formula, space group, case, functional, remark, result
C1 Fe1 Ga1 La2, P4/mmm, -, r2SCAN+rVV10, -, atomic volume 21.5 A^3/atom
Ca1 O4 Y2, Fd3̄m, -, r2SCAN meta-GGA, -, Voigt–Reuss–Hill shear modulus 49.53 GPa; E_VRH 130.7 GPa; elastic tensor component C11 166.9 GPa; elastic tensor component C12 97.15 GPa; elastic tensor component C44 62.67 GPa
Mg1 Sr1, Pm3̄m, -, DFT (PBEsol), doubtful, ν (Hill average) 0.240
Ag4 Ni1 Sc5, P4/mmm, -, PET-OMat-S (machine-learned potential), -, lowest optical phonon frequency at Γ (imaginary shown as negative) 45.10 1/cm
Ge2 Hf3, P4/mbm, under biaxial strain of -3.6% in the (001) plane, optB88-vdW, -, atomic volume 18.3 A^3/atom
Cd5Se4Te, R3m, +1% biaxial strain in the (11-20) plane, DFT (PBEsol), -, atomic volume 29.7 A^3/atom
Nb3 Ru4 Zn1, R3̄m, -, r2SCAN meta-GGA, -, K0 244 GPa
Cu1 Mn1 O2, P1̄, +2% axial strain along [100] at fixed cross-section, r2SCAN meta-GGA, -, theoretical band gap Eg 0.72 eV
Al2SSe2, I41md, at 2 GPa, DFT (PBEsol), -, hole conductivity effective mass (directional harmonic mean) 0.431 m₀
Ge1 Hf1 O8 Si2, P3, under biaxial strain of -0.8% in the (0001) plane, PET-OMAD-S (machine-learned potential), -, "strain energy 0.305 meV per atom; average in-plane normal stress (+ tensile, − compressive) -0.338 GPa"
Al2 As3 In3 N2, Imm2, -, AM05, doubtful: it includes the strain energy of another functional's geometry, E_form -0.17 eV per atom
As2 Cu1 O6, P1̄, -1.6% [010] uniaxial strain, LMBJ, -, largest local spin magnetic moment μ_spin 0.811 μB